First-principles data

tetragonal HfAl3 (I4/mmm), 0.2 at.% excess Hf, D022 structure; PBEsol + dilute-defect thermodynamics (remark: the same calculation in r2SCAN missed its lab check on diffusion in compounds; a lower path may exist); effective activation energy for divacancy-mediated diffusion along the c axis at 300 °C (formation + migration) 6.57 eV; apparent activation energy for diffusion parallel to c by the Hf interstitial mechanism at 300 °C, formation and migration energies combined 3.90 eV